{"compound": "Al–Cs pair (neutral atoms, isolated)", "system": "lowest electronic state found, relative to the separate atoms", "method": "scalar-relativistic r2SCAN", "remark": "not checked against measurements", "interaction energy (0.6 Å apart) [eV]": 793.7, "interaction energy (0.7 Å apart) [eV]": 487.0, "interaction energy (0.8 Å apart) [eV]": 305.3, "interaction energy (0.9 Å apart) [eV]": 200.4, "interaction energy (1 Å apart) [eV]": 138.2, "interaction energy (1.1 Å apart) [eV]": 98.39}